First-principles data

Q: What does r2SCAN+rVV10 give for tetragonal In(001) on TiSi2(010) (Cmcm), fit 2?
A: The work of separation is 1.88 J/m^2, the shortest distance across the interface is 2.63 Å and the work function of In minus that of TiSi2 is 0.178 eV.

Task: estimate the r2SCAN result for ZrScN2 (R-3m).
Answer: crystallographic density D_x 5.82 g cm⁻³, formation energy with respect to competing phases 11 meV per atom, E_coh 6.92 eV per atom and Fermi-level density of states 0.24 per eV per atom

Q: What does r2SCAN+rVV10 give for monoclinic SrNb2O6(010) on monoclinic Cu2SnS3(010), fit 2?
A: The work of separation is 0.710 J/m^2, the shortest distance across the interface is 2.04 Å and the interface dipole potential step ΔV is -0.289 eV.

Q: What does r2SCAN+rVV10 give for Ca2PI (R-3m) (partner: Ag(001), face: (1 0 4))?
A: The r2SCAN+rVV10 work of adhesion W_ad with Ag(001) is 0.94 J/m^2, the r2SCAN+rVV10 wetting ratio with Ag(001) is 0.37 and the Ag(001) interface energy σ_int from r2SCAN+rVV10 is 0.88 J/m^2.

Q: What does r2SCAN+rVV10 with HSE06 band edges give for hexagonal Li3As(0001)/tetragonal CaGeN2(110)?
A: The valence band offset E_v(Li3As) − E_v(CaGeN2) is 1.60 eV and the conduction band offset E_c(Li3As) − E_c(CaGeN2) is -1.33 eV.

Task: estimate the r2SCAN+rVV10 with HSE06 band edges result for rhombohedral Ba2NF(10-14)/tetragonal ZnIn2Se4(100).
Answer: valence band offset E_v(Ba2NF) − E_v(ZnIn2Se4) 0.977 eV and conduction band offset E_c(Ba2NF) − E_c(ZnIn2Se4) 1.00 eV

Task: estimate the r2SCAN+rVV10 result for P6/mmm YCu5(10-10) on P2/c InNbO4(010) (remark: this method failed a lab check: work of separation).
Answer: work of separation 2.50 J/m^2

Task: estimate the HSE06 with r2SCAN's spin-orbit shift result for a MgBr2/WTe2 heterobilayer.
Answer: calculated energy gap of WTe2 1.14 eV and calculated energy gap of MgBr2 5.90 eV

Task: estimate the r2SCAN+rVV10 result for an InOCl/GeS heterobilayer.
Answer: E_bind 11.1 meV/Å², interlayer distance d 3.29 Å and potential step due to the interface dipole -0.0674 eV

Task: estimate the r2SCAN+rVV10 with HSE06 band edges result for Pnma SrCaSn(100) on Fm-3m SrSe(100).
Answer: valence band offset E_v(SrCaSn) − E_v(SrSe) 2.67 eV and conduction band offset E_c(SrCaSn) − E_c(SrSe) 0.350 eV

Q: What does r2SCAN+rVV10 give for cubic CoAl(110) on tetragonal Ga2AsP(100) [zincblende (110)] (remark: this method failed a lab check: work of separation)?
A: The work of separation is 2.16 J/m^2.

Task: estimate the r2SCAN+rVV10 with HSE06 band edges result for hexagonal NbSe2(0001) on an orthorhombic LiC(112) substrate (remark: this method failed a lab check: a barrier's change between two metals on one substrate).
Answer: Schottky barrier height for electrons 3.09 eV and Schottky barrier height for holes 1.55 eV

Q: What does r2SCAN+rVV10 with HSE06 band edges give for hexagonal NbAu2(11-20) on an orthorhombic FeP2(101) substrate (remark: this method failed a lab check: a barrier's change between two metals on one substrate)?
A: The Schottky barrier height for electrons is 0.924 eV and the Schottky barrier height for holes is 0.691 eV.

Q: What does r2SCAN+rVV10 give for P-3m1 Sc2C(10-10) on Fm-3m TaN(100)?
A: The work of separation is 3.15 J/m^2, the shortest distance across the interface is 2.09 Å and the work function of Sc2C minus that of TaN is -0.181 eV.

Task: estimate the r2SCAN result for Ga3Fe3Mn2 (Cm).
Answer: cell volume per atom 13 Å^3/atom

Task: estimate the HSE06 + SOC result for the Ga0.3125Al0.6875N/Al0.9375In0.0625N heterojunction, coherently strained to (0001)-oriented AlN.
Answer: conduction band offset E_c(Al0.9375In0.0625N) − E_c(Ga0.3125Al0.6875N) 0.0913 eV, calculated energy gap of Ga0.3125Al0.6875N 4.80 eV and calculated energy gap of Al0.9375In0.0625N 4.97 eV